{"compound": "Tm2PdGe3", "space_group": "P6/mmm", "method": "r2SCAN", "remark": "4f levels left out", "calculated bandgap [eV]": 0.0}
{"compound": "La3N2Br3", "space_group": "Cmcm", "method": "PBE", "calculated bandgap [eV]": 2.2}